Simulation summary

Task: estimate the r2SCAN+D3(BJ)-ATM result for InAl6P7 [No. 44].
Answer: m_h* (harmonic average over directions) 0.453 m₀

Q: What does r²SCAN give for Cs2MgI2Cl2 [No. 139] (remark: doubtful)?
A: The m_h* (harmonic average over directions) is 1.116 m₀.